Simulation summary

In experiments on unstrained ZnS (sphalerite, F-43m), the band gap is 3.6 eV (at Γ). zincblende ZnS ((110) biaxial strain, ε = -0.8%) was studied in QSGW, where its theoretical minimum direct band gap equals 4.165 eV.
Within MACE-MPA-0 (machine-learned potential), ordered ZnS0.5Se0.5 (I-42d) ((110) biaxial strain, ε = +1%) is found to have a cell volume per atom of 22.2 Å^3/atom.
Ga2S2Te (I41md) (+1.5% uniaxial strain along [100]) was studied in DFT-PBEsol, where its theoretical E_gap equals 1.96 eV.
Within DD-r²SCANH, TlNa2PS4 (I-42m) is found to have a theoretical minimum direct band gap of 4.502 eV.